Simulation summary

Task: estimate the PBE result for BaCaTiNbO6 (P4mm) (remark: doubtful: the cell and its end members may not have kept one structure).
Answer: formation energy referenced to the P4/mmm phases of Ba2TiNbO6 and Ca2TiNbO6 -1.558 meV atom⁻¹